Simulation summary

compound  space group  functional  real part of the dielectric constant at a wavelength of 633 nm  dielectric loss factor ε″ at 633 nm wavelength
Y5Rh2Te  I4/mcm, no. 140  r2SCAN meta-GGA  0.74  16
LaMgSn6  P4/mmm, no. 123  r2SCAN meta-GGA  -28  23